{"compound": "Hg5Ga2S8", "space_group": "I-4m2", "method": "G0W0 from r2SCAN (with r2SCAN's spin-orbit coupling added)", "calculated least direct gap by G0W0 with spin-orbit coupling [eV]": 1.60, "calculated excess of the least direct gap over the band gap by G0W0 with spin-orbit coupling [eV]": 0.02}
{"compound": "Ge5Si3O16", "space_group": "P3121", "method": "G0W0 from r2SCAN (with r2SCAN's spin-orbit coupling added)", "calculated least direct gap by G0W0 with spin-orbit coupling [eV]": 7.77, "calculated excess of the least direct gap over the band gap by G0W0 with spin-orbit coupling [eV]": 0.05}
{"compound": "C4P2F12", "space_group": "P-1", "method": "G0W0 from r2SCAN", "calculated least direct gap by G0W0 with spin-orbit coupling [eV]": 7.30, "calculated excess of the least direct gap over the band gap by G0W0 with spin-orbit coupling [eV]": 0.16}
{"compound": "Pb5Se4Cl2", "space_group": "C2/m", "method": "G0W0 from r2SCAN (with r2SCAN's spin-orbit coupling added)", "calculated least direct gap by G0W0 with spin-orbit coupling [eV]": 1.06, "calculated excess of the least direct gap over the band gap by G0W0 with spin-orbit coupling [eV]": 0.00}
{"compound": "cubic Na3SbSe4", "space_group": "I-43m", "method": "G0W0 from r2SCAN (with r2SCAN's spin-orbit coupling added)", "calculated least direct gap by G0W0 with spin-orbit coupling [eV]": 2.48, "calculated excess of the least direct gap over the band gap by G0W0 with spin-orbit coupling [eV]": 0.00}
{"compound": "AsTeSe2", "space_group": "P1", "method": "G0W0 from r2SCAN (with r2SCAN's spin-orbit coupling added)", "calculated least direct gap by G0W0 with spin-orbit coupling [eV]": 1.76, "calculated excess of the least direct gap over the band gap by G0W0 with spin-orbit coupling [eV]": 0.29}
{"compound": "SiNBr", "space_group": "Pca21", "method": "G0W0 from r2SCAN (with r2SCAN's spin-orbit coupling added)", "calculated least direct gap by G0W0 with spin-orbit coupling [eV]": 6.91, "calculated excess of the least direct gap over the band gap by G0W0 with spin-orbit coupling [eV]": 0.00}
{"compound": "tetragonal zircon BiVO4", "space_group": "I41/amd", "method": "G0W0 from r2SCAN (with r2SCAN's spin-orbit coupling added)", "calculated least direct gap by G0W0 with spin-orbit coupling [eV]": 3.95, "calculated excess of the least direct gap over the band gap by G0W0 with spin-orbit coupling [eV]": 0.00}
{"compound": "HgCd3Te4", "space_group": "P-43m", "method": "G0W0 from r2SCAN (with r2SCAN's spin-orbit coupling added)", "calculated least direct gap by G0W0 with spin-orbit coupling [eV]": 0.97, "calculated excess of the least direct gap over the band gap by G0W0 with spin-orbit coupling [eV]": 0.00}
{"compound": "LiAl3Si2N6", "space_group": "Pmc21", "method": "G0W0 from r2SCAN", "calculated least direct gap by G0W0 with spin-orbit coupling [eV]": 6.28, "calculated excess of the least direct gap over the band gap by G0W0 with spin-orbit coupling [eV]": 0.48}
{"compound": "BiO2", "space_group": "C2/c", "method": "G0W0 from r2SCAN (with r2SCAN's spin-orbit coupling added)", "calculated least direct gap by G0W0 with spin-orbit coupling [eV]": 2.62, "calculated excess of the least direct gap over the band gap by G0W0 with spin-orbit coupling [eV]": 0.10}
{"compound": "OsSbSe", "space_group": "P21/c", "method": "G0W0 from r2SCAN (with r2SCAN's spin-orbit coupling added)", "calculated least direct gap by G0W0 with spin-orbit coupling [eV]": 1.54, "calculated excess of the least direct gap over the band gap by G0W0 with spin-orbit coupling [eV]": 0.17}
{"compound": "CuAu-ordered Ga2SbAs", "method": "G0W0 from r2SCAN (with r2SCAN's spin-orbit coupling added)", "calculated least direct gap by G0W0 with spin-orbit coupling [eV]": 0.51, "calculated excess of the least direct gap over the band gap by G0W0 with spin-orbit coupling [eV]": 0.00}
{"compound": "KMgSb", "space_group": "P4/nmm", "method": "G0W0 from r2SCAN (with r2SCAN's spin-orbit coupling added)", "calculated least direct gap by G0W0 with spin-orbit coupling [eV]": 2.29, "calculated excess of the least direct gap over the band gap by G0W0 with spin-orbit coupling [eV]": 0.01}
{"compound": "Li3AlF6", "space_group": "R3", "method": "G0W0 from r2SCAN", "calculated least direct gap by G0W0 with spin-orbit coupling [eV]": 14.37, "calculated excess of the least direct gap over the band gap by G0W0 with spin-orbit coupling [eV]": 0.04}
{"compound": "BaHgSnTe4", "space_group": "Ama2", "method": "G0W0 from r2SCAN (with r2SCAN's spin-orbit coupling added)", "calculated least direct gap by G0W0 with spin-orbit coupling [eV]": 1.39, "calculated excess of the least direct gap over the band gap by G0W0 with spin-orbit coupling [eV]": 0.17}